Simulation summary

Calculations on substitutional tungsten on the hafnium site (site 2 of 2) in Hf<sub>4</sub>SnAsN<sub>2</sub> (P-6m2, #187) (1 of 16 replaced) with DFT (r2SCAN) yield a density of states within about 0.4 eV of the Fermi energy of 0.357 states/eV per atom.
Calculations on Ni<sub>6</sub>SiSb (P4/mmm, #123) with r²SCAN+SOC yield a density of states within about 0.4 eV of the Fermi energy of 0.630 states/eV per atom.